When Si incorporated on the Hf sublattice adjacent to Sr incorporated on the Hf sublattice in ferroelectric orthorhombic HfO2 is calculated with HSE, the metastable (-/2-) thermodynamic transition level above the valence band edge is 1.37 eV, the metastable (-/2-) thermodynamic transition level below the conduction band edge is 4.72 eV, the metastable (2-/3-) thermodynamic transition level above the valence band edge is 5.71 eV and the metastable (2-/3-) thermodynamic transition level below the conduction band edge is 0.37 eV.